Computed values

Pd$_{5}$Te$_{2}$(010) slab [#12] by r²SCAN+rVV10 → work function φ 4.8 eV
Y3Pd2 [R-3], (0001) surface by LDA → work function φ 3.4 eV
Cu2Te [P-3m1], (001) surface by r2SCAN → work function φ 4.4 eV
BaSrMo$_{2}$O$_{6}$(201) slab [#123] by r2SCAN → work function φ 2.5 eV
L12 YPd$_{3}$(110) slab [#221] by r2SCAN → work function φ 4.0 eV
NbRhGe(210) slab [#62] by r2SCAN → work function φ 4.6 eV
Ni5Pt4 [I4/mmm], (110) surface by r2SCAN → work function φ 5.3 eV
Ba2PdGa7 [P-4m2], (112) surface by r2SCAN → work function φ 3.5 eV
α-dysprosium(10$\bar{1}$1) slab by r2SCAN → work function φ 3.1 eV; vs expt.: Dy (A3 (hcp), P63/mmc): work function 3.09 eV (thermionic)
Sc2V3O8 [C2/m], (100) surface by r2SCAN → work function φ 3.9 eV
BaCu$_{2}$Sb$_{2}$(112) slab [#129] by r2SCAN → work function φ 3.8 eV
HfNbSn(001) slab [#139] by r²SCAN+rVV10 → work function φ 3.8 eV
Y$_{2}$Hf$_{2}$N$_{3}$(31$\bar{1}$) slab [#12] by r2SCAN → work function φ 3.0 eV
ordered Zr$_{0.5}$Ti$_{1.5}$Ge(110) slab [#107] by r2SCAN → work function φ 3.3 eV
InSn$_{2}$S$_{4}$(10$\bar{1}$) slab [#12] by r²SCAN+rVV10 → work function φ 5.3 eV
YHf$_{2}$N$_{3}$(10$\bar{1}$3) slab [#164] by r2SCAN → work function φ 2.5 eV